YbCo2 (Fd-3m), (001) biaxial strain, ε∥ = +3%, ε⊥ = 0 by DFT (r2SCAN) => net spin moment 1.0 μB/atom